First-principles data

Ag5(PO4)Te in #129 was studied in HSE06 hybrid DFT, where its calculated minimum direct band gap equals 1.75 eV, its calculated E_g (with SOC) equals 1.37 eV and its calculated direct band gap with SOC equals 1.61 eV.